Simulation summary

- tetragonal CaNi4Si4 [No. 87]: r²SCAN nearest neighbours (Ni–Si) 2.26 Å, nearest neighbours (Ca–Ni) 2.95 Å
- orthorhombic BaTb2ZnO5 [No. 62]: r²SCAN nearest neighbours (Zn–O) 1.97 Å, nearest neighbours (Tb–O) 2.30 Å, nearest neighbours (Ba–O) 2.70 Å
- VCrPd14 [P4/mmm]: r²SCAN nearest neighbours (Pd–Pd) 2.71 Å, nearest neighbours (V–Pd) 2.71 Å, nearest neighbours (Cr–Pd) 2.72 Å
- tetragonal Nb2VSi2 [No. 127]: r²SCAN nearest neighbours (Si–Si) 2.39 Å, nearest neighbours (Nb–Si) 2.54 Å, nearest neighbours (V–Si) 2.57 Å
- orthorhombic Pd2Zn [No. 62]: r²SCAN nearest neighbours (Pd–Zn) 2.57 Å
- orthorhombic aluminum selenate [No. 60]: r²SCAN nearest neighbours (Se–O) 1.62 Å, nearest neighbours (Al–O) 1.88 Å
- monoclinic Mg2Pd3O8 [No. 12]: r²SCAN nearest neighbours (Pd–O) 1.96 Å, nearest neighbours (Mg–O) 1.97 Å
- monoclinic CaPaBr6 [No. 12]: r2SCAN+rVV10 nearest neighbours (Pa–Br) 2.79 Å, nearest neighbours (Ca–Br) 2.88 Å
- tetragonal C4H12Cl2CuN20 [No. 104]: r2SCAN+rVV10 nearest neighbours (N–H) 1.01 Å, nearest neighbours (N–N) 1.28 Å, nearest neighbours (C–N) 1.33 Å, nearest neighbours (Cu–N) 2.00 Å, nearest neighbours (H–Cl) 2.16 Å, nearest neighbours (Cu–Cl) 2.57 Å
- rhombohedral Cs2TlSbF6 [No. 146]: r²SCAN nearest neighbours (Sb–F) 2.01 Å, nearest neighbours (Tl–F) 2.51 Å, nearest neighbours (Cs–F) 2.96 Å
- orthorhombic Ba2AgZrSe5 [No. 36]: r2SCAN+rVV10 nearest neighbours (Ag–Se) 2.52 Å, nearest neighbours (Zr–Se) 2.63 Å, nearest neighbours (Ba–Se) 3.17 Å
- trigonal BaSrIn2Ge2 [No. 164]: r²SCAN nearest neighbours (In–Ge) 2.70 Å, nearest neighbours (Sr–Ge) 3.32 Å, nearest neighbours (Ba–In) 3.54 Å
- Rb3NaTh2S6 [C2/m]: r2SCAN+rVV10 nearest neighbours (Th–S) 2.80 Å, nearest neighbours (Na–S) 2.97 Å, nearest neighbours (Rb–S) 3.24 Å
- monoclinic Tl2In3I5 [No. 12]: r2SCAN+rVV10 nearest neighbours (In–I) 3.44 Å, nearest neighbours (Tl–I) 3.47 Å
- orthorhombic CsKLiI3 [No. 63]: r2SCAN+rVV10 nearest neighbours (Li–I) 2.74 Å, nearest neighbours (K–I) 3.35 Å, nearest neighbours (Cs–I) 3.86 Å
- Ca2RhGa [R3m]: r2SCAN+rVV10 nearest neighbours (Rh–Ga) 2.43 Å, nearest neighbours (Ca–Rh) 3.09 Å, nearest neighbours (Ca–Ga) 3.10 Å
- trigonal Cs3SrMg2H9 [No. 164]: r²SCAN nearest neighbours (Mg–H) 1.99 Å, nearest neighbours (Sr–H) 2.44 Å, nearest neighbours (Cs–H) 3.07 Å
- monoclinic SbP5O15 [No. 11]: r2SCAN+rVV10 nearest neighbours (P–O) 1.45 Å, nearest neighbours (Sb–O) 1.92 Å
- orthorhombic MoNiRu [No. 63]: r²SCAN nearest neighbours (Mo–Ni) 2.58 Å, nearest neighbours (Ni–Ni) 2.58 Å, nearest neighbours (Mo–Ru) 2.61 Å
- orthorhombic potassium beryllium oxalate [No. 62]: r²SCAN nearest neighbours (C–O) 1.22 Å, nearest neighbours (Be–O) 1.62 Å, nearest neighbours (K–O) 2.73 Å
- orthorhombic gallium molybdate [No. 60]: r²SCAN nearest neighbours (Mo–O) 1.76 Å, nearest neighbours (Ga–O) 1.93 Å
- cubic ZnCr4Se8 [No. 216]: r²SCAN nearest neighbours (Zn–Se) 2.41 Å, nearest neighbours (Cr–Se) 2.48 Å
- tetragonal SrCe3V4O16 [No. 115]: r2SCAN+U nearest neighbours (V–O) 1.69 Å, nearest neighbours (Ce–O) 2.38 Å, nearest neighbours (Sr–O) 2.46 Å
- CsNaSnF6 [Pbcn]: r²SCAN nearest neighbours (Sn–F) 1.97 Å, nearest neighbours (Na–F) 2.22 Å, nearest neighbours (Cs–F) 3.00 Å